Calculated properties

Compound, Case, Functional, Minimum O–Si pair separation r_min attained in the simulation box [angstrom], Minimum Si–Si pair separation r_min attained in the simulation box [angstrom]
Si2N2O, "O knock-on, sinoite structure, c < b < a, PKA bonded to 2 Si, 200-atom supercell, 0 K, recoil away from a neighbor about 3° off their bond axis, 29° from the direction to a bonded neighbor, 99° from the c axis, impact parameter 0.5 Å with the N atom 2.7 Å ahead, single trajectory, PKA energy 20.6 eV", r²SCAN molecular dynamics, 1.20, 2.46